Calculated properties

compound; system; method; N–Sc bond length at the defect [Å]
rock-salt magnesia; Mg-site Sc adjacent to O-site N, C_4v-symmetric defect with net charge 0; PBEsol at r²SCAN's lattice; 1.996